| crystal | space group | system | method | remark | substitutional energy [eV] |
|---|---|---|---|---|---|
| B2CNi2Y | I4/mmm | Ti_Y center, 1 in every 5 substituted | PET-OMat-S (machine-learned potential) | - | 1.37 |
| CuNbO3 | R-3c | Zr_Nb center, 1 in every 8 substituted | GGA-PBEsol | - | -1.35 |
| Si2N2O | Cmc21 | B substituting for Si, 1 in 12 | PET-OMat-S+D3(BJ) (machine-learned potential) | - | 2.04 |
| SrCa3Mg8 | P3m1 | Y substituting for Ca (next to 1 Ca, 12 Mg and 3 Sr), 1 in 9 | LAK | doubtful: it includes the strain energy of another functional's geometry | 0.01 |
| Cd4S3Se3Zn2 | P3m1 | I_S center (site 2 of 3), 1 in every 9 substituted | r2SCAN meta-GGA | - | 1.69 |
| GeN2Zn | P3m1 | O_N center (next to 1 Ge and 3 Zn), 1 in every 18 substituted | SevenNet-l3i5+D3(BJ) (machine-learned potential) | - | -2.95 |
| sulvanite-type Cu3NbSe4 | - | Te_Se center, 1 in every 16 substituted | BLYP | doubtful: it includes the strain energy of another functional's geometry | 0.50 |
| β-InSe | P63/mmc | As substituting for Se, 1 in 16 | r2SCAN+D3(BJ)-ATM | doubtful: it includes the strain energy of another functional's geometry | 1.77 |